Q: What does SG4 give for Cd4ZnSe2Te3 (R3m) (remark: without LO-TO splitting)?
A: The highest phonon wavenumber at q = 0 (without LO–TO splitting) is 194 cm^-1.

Q: What does r²SCAN+rVV10 give for orthorhombic Sn3Pt3Zr2Hf (Amm2, no. 38)?
A: The density of states N(E) averaged over approximately EF ± 0.2 eV is 0.485 states/eV per atom.